Simulation summary

crystal & space group & system & method & remark & result \\
\hline
amorphous Ga-Zn oxide (Ga:Zn = 1:5) & - & O atom (bonded to 4 Zn; 3.84 Å from the defect) at an O vacancy (charge +2; the missing O was bonded to 4 Zn; nearest metals Zn at 2.3 Å, Zn at 2.4 Å, Zn at 2.6 Å, Zn at 3.3 Å and Zn at 3.4 Å) & LAK on r²SCAN geometries & such values missed their lab check; a learned potential made the glass & quadrupole coupling C_Q of ¹⁷O -1.58 MHz \\
diffusive transport of manganese along the Σ3[1-10](112) symmetric tilt GB in molybdenum (bcc) & - & - & RPBE & the same calculation in r2SCAN missed its lab check & energy of the substitutional Mn above the most stable state of Mn there 0.00 eV; energy of the pair of substitutional Mn and a vacancy on Mo sites above the most stable state of Mn there 2.41 eV; energy of the Mn interstitial or interstitialcy above the most stable state of Mn there 3.02 eV \\
gas-phase dissociative ionization e⁻ + MoCl5(OSiMe3) → MoCl5 + OSiMe3⁺ (rearranged) + 2 e⁻ & - & - & B2GP-PLYP-D3(BJ)//ωB97X-D3(BJ) & not checked against measurements & thermochemical threshold energy at 0 K 8.93 eV \\
GaN(0001), with three Cl for every four top Ga atoms & - & etch step *GaCl + *N + HF(g) + HF(g) → *GaCl-F + *N-H + HF(g), where F is shared with Ga and Ga (HF splitting its H-F bond over GaCl and N, with a second HF as the proton's relay), at a site where one N atom starts bonded to Ga at 1.93, Ga at 1.94, Ga at 1.95, Ga at 1.98 Å, 1.05 nm² cell & r²SCAN+rVV10 & not checked against measurements; a higher saddle may lie on the way; other bonds change too; the polar slab has an unscreened field; the saddle covers only a later part of the step & activation barrier (from the adsorbed state) 1.86 eV; transition-state energy (relative to the separated reactants) 0.66 eV; overall barrier (largest rise from any state to a later one, desorption included) 1.86 eV \\
Pt_2/β-Si₃N₄(10-10), NH₂ density 4.5 nm⁻², NH density 4.5 nm⁻² & - & minimum-energy configuration found, non-reacted with the surface & rev-vdW-DF2 & the same calculation in r2SCAN+rVV10 missed its lab check; may include a change of the surface itself; a lower flat form between the capping groups may have been missed; the program warned about an electronic state & binding energy per atom against free atoms (positive if bound) 3.33 eV \\
Ga-Zn-O in the amorphous phase (Ga:Zn at. ratio 1:1) & - & Ga atom (with a share of the trapped electrons; neighbours O at 1.90, 1.91 and 1.91 Å; nearest metal Ga at 2.54 Å; 1.88 Å from the defect) at an O vacancy (charge 0; the missing O was bonded to 3 Ga; nearest metals Ga at 1.5 Å, Ga at 1.9 Å, Ga at 2.1 Å, Zn at 3.2 Å and Zn at 3.6 Å) & r2SCAN meta-GGA & not checked against measurements; a learned potential made the glass; includes a lasting rearrangement of the glass; with the core hole its sign may differ & initial-state Ga 1s binding-energy shift (relative to its element's mean in the defect-free film) 0.01 eV; initial-state Ga 1s binding-energy shift (relative to the same atom without the defect) -0.33 eV \\
reaction Ru(dmpd)2* → Ru(CH₃C(CH)CHC(CH₂)CH₃)(dmpd)* + H* on Ru(0001) precovered with 7.5 CO per nm² & - & 1.59 nm² cell, dmpd: 2,4-dimethylpentadienyl & r²SCAN+rVV10//rev-vdW-DF2 & the same calculation in rev-vdW-DF2 missed its lab check on clean surfaces' barriers; any barrier to entering the layer is left out & energy of the transition state relative to the gas-phase reactant -1.11 eV \\
CdF₂(111) facet & - & reaction Cd* + 2 F* + 2 HCOOH(g) → Cd vacancy + Cd(HCOO)2(g) + 2 HF(g) at a top Cd atom (originally bonded to 7 F), surface unit cell of 1.50 nm² & RPBE//r²SCAN+rVV10 & r2SCAN+rVV10 missed its lab check on which materials etch & overall reaction energy per atom removed 1.92 eV \\
monoclinic ZrO₂ & P2₁/c & Pd substituting for Zr, spin-polarized, total moment 2 μB at charge state +2 and 1 μB at charge state +1, not the lowest-energy structure but a metastable one at charge state +2 & DD-r²SCAN & the same atoms are lower as another defect; the host also self-traps holes; such values missed their lab check & vertical photoionization energy (hole release from charge +2) 1.97 eV \\
bare Cu(111) & - & band of the rock of CH3 bonded to N (the 2nd highest in wavenumber of 3 such; one mode per cell) at the reacting site after the step SiMe3(NMe2) → SiMe3* + NMe2*, 0.9 nm² cell & DFT (PBEsol) & not checked against measurements; the product may have lower forms & infrared intensity (per cell, field normal to the surface) 0.0 km/mol \\
SiHI₂ adsorbed on silicon-terminated NbSi₂(10-12) after deposition of 13.7 at./nm² of silicon & - & 1.53 nm² surface supercell & rev-vdW-DF2 & this method missed its lab check on clean surfaces; an adsorbed state may be short-lived; the layer has a lower arrangement that the search missed & change in adsorption energy from the clean surface (positive if weaker) 0.14 eV \\
clean Al(111) & - & ordered monolayer of the carboxylic acid C8H8O2 (R-COOH → RCOO* + ½ H2, R = benzyl), molecular coverage 4.15 nm⁻², 2 per periodic cell & BEEF-vdW on rev-vdW-DF2 geometries & not checked against measurements & work function of the uncoated surface 4.28 eV \\
wet-etch step in which H₃PO₄ in water breaks the Si-O bond of the SiO₂ cluster model Si(OSiH₃)₃-OSiH₃ & - & 3 extra explicit H2O, [etchant] = 1 M, associative pathway & ωB97M-V/SMD//B3LYP-D4 & this method missed its lab check & Gibbs energy of the first transition state relative to the separated reactants (Si-O forms, 25 °C) 62.7 kJ/mol; Gibbs energy of the first intermediate relative to the separated reactants (adduct, 25 °C) 55.7 kJ/mol \\
Nb₂N & P-31m & migration of the vanadium interstitial & r2SCAN meta-GGA & not checked against measurements & migration barrier (within the (001) plane) 0.49 eV; upper bound on the migration barrier (in all three dimensions) 0.63 eV; solution energy at the highest saddle (against bulk V) 6.15 eV; energy of the true interstitial above the lowest form, where it takes a host atom's site 0.05 eV; migration barrier as a true interstitial, never resting on a host atom's site 0.45 eV \\
monoclinic HfO₂ & P2₁/c & Si substituting for Hf neighboring Y substituting for Hf, charge 0, spin 1/2, about C1 symmetry, nucleus: O with 1 Si at 1.74 Å, 1 Hf at 2.24 Å and 1 Y at 2.77 Å, 2.13 Å from the atom with the most spin & r²SCAN on HSE06 geometries & a lower, rearranged state exists & quadrupole coupling eQVzz/h of ¹⁷O 7.76 MHz; net spin on the atom (in its Voronoi cell) 0.447 electrons \\
the aqueous cleavage of the Si-O bond of Si-OH at a corner of the cube Si8O12, whose other corners bear H (a cluster model of SiO2) by water & - & 3 further explicit waters, in pure water, associative path & LC-ωPBE-D3(BJ)/SMD//B3LYP-D4 & this method missed its lab check & Gibbs energy of the reactant complex relative to the separated reactants (25 °C) 15.1 kJ/mol; Gibbs energy of the first transition state relative to the separated reactants (Si-O forms, 25 °C) 57.9 kJ/mol; Gibbs energy of the first intermediate relative to the separated reactants (adduct, 25 °C) 54.6 kJ/mol; Gibbs energy of the second intermediate relative to the separated reactants (adduct, 25 °C) 93.1 kJ/mol; Gibbs energy of the third intermediate relative to the separated reactants (adduct, 25 °C) 52.3 kJ/mol; Gibbs energy of the fourth transition state relative to the separated reactants (Si-O breaks, 25 °C) 59.4 kJ/mol \\